r²SCAN run on InSr₅ [C2/m, No. 12] finished: Vzz(In) = 4.73 ×10²¹ V/m², ηQ(In) = 0.63, unsigned quadrupole coupling constant (QCC) of In = 88.2 MHz, highest pure quadrupole resonance frequency of indium = 14.2 MHz
r2SCAN+SOC run on Fe₂Ni₆V [C2/m, No. 12] finished: magnetic anisotropy energy density = 0.087 MJ/m³, magnetic anisotropy ΔE = 0.0060 meV per magnetic atom, anisotropy field Ba = 0.24 T, κ (magnetic hardness) = 0.36, theoretical (BH)_max = 129 kJ/m³
r2SCAN+SOC run on ordered SnTe₀.₂Se₀.₈ [C2/m, No. 12] (remark: The undoped crystal's own electrons and holes change the coefficient by 10 μV/K or more up to 10¹⁸ per cm³ at 300 K, up to 10¹⁹ at 600 K and up to 10²⁰ at 900 K, and the second set's often at heavier doping and lower temperature too. Those values, of which some even have their sign reversed, hang on the gap, and on giving electrons and holes the same relaxation time. r2SCAN usually makes a gap too narrow. HSE06 gives these bands a gap of 0.14 eV) finished: 600 K undoped thermopower along the axis of third-highest σ = -35 μV/K
r²SCAN run on AuSn₄Sr₂Zn₃ [P-4m2, No. 115] finished: Vzz(Au) = -9.28 ×10²¹ V/m², ηQ(Au) = 0.00
HSE06+SOC run on Rh2O3(II)-type Ga₂O₃, hole transport finished: Seebeck coefficient at room temperature and a carrier concentration of 1e+18 cm⁻³ = 800 μV/K, Seebeck coefficient at room temperature and a carrier concentration of 1e+19 cm⁻³ = 602 μV/K, Seebeck coefficient at room temperature and a carrier concentration of 1e+20 cm⁻³ = 405 μV/K, Seebeck coefficient at room temperature and a carrier concentration of 1e+21 cm⁻³ = 216 μV/K
r²SCAN run on IrRuS₄ [P2₁/c, No. 14] finished: unsigned quadrupole coupling constant (QCC) of Ir = 109 MHz, highest pure quadrupole resonance frequency of iridium = 57.2 MHz
HSE06+SOC run on BaSrAg2As2 [P-3m1] finished: intrinsic thermopower at 600 K with a scattering rate proportional to the density of states = 14 μV/K
HSE run on O₁₂SnV₆ [R-3, No. 148] finished: calculated band-gap energy = 0.60 eV
r²SCAN run on Co₂Fe₃Pt₃ [Immm, No. 71] finished: ηQ(Co) = 0.23
r2SCAN+SOC run on Ni₆PtRh [P4/mmm, No. 123] finished: orbital moment μL of Rh for spins parallel to the c axis = 0.067 μ_B, orbital moment μL of Pt for spins parallel to the c axis = 0.126 μ_B, Rh orbital moment for magnetization along the a axis = 0.067 μ_B
r²SCAN run on AuRh₂Y₃Zn₃ [P-62m, No. 189], Mössbauer signal from 197Au nuclei finished: Au Mössbauer ΔEQ = 1.38 mm/s, Vzz(Au) = 13.0 ×10²¹ V/m², ηQ(Au) = 0.00
DD-RSH-CAM run on Li2O [Fm-3m], interstitial Cu (remark: further charges may be stable) finished: (0/+1) thermodynamic transition level above the valence band edge = 7.88 eV, (0/+1) thermodynamic transition level below the conduction band edge = 1.24 eV, (−1/0) thermodynamic transition level below the conduction band edge = 0.79 eV
r2SCAN+SOC run on Ga₂NiRh₄Y [P4/mmm, No. 123] finished: magnetic anisotropy energy density = 0.080 MJ/m³, magnetic anisotropy ΔE = 0.059 meV per magnetic atom
r2SCAN+SOC run on BaFe₃Ge₂ [P6₃/mmc, No. 194] finished: magnetic anisotropy energy density = 1.15 MJ/m³, magnetic anisotropy ΔE = 0.27 meV per magnetic atom
HSE06+SOC run on CaGaSn [P6₃/mmc, No. 194], hole transport finished: maximum power factor per unit relaxation time (PF/τ) at 600 K = 1.8 ×10¹⁰ W/(m K² s), maximum power factor per unit relaxation time (PF/τ) at 900 K = 2.6 ×10¹⁰ W/(m K² s)
r2SCAN+SOC run on YCoRh2B [P4/mmm] finished: orbital moment μL of Y for spins parallel to the c axis = -0.003 μ_B, Y orbital moment for magnetization along the a axis = -0.001 μ_B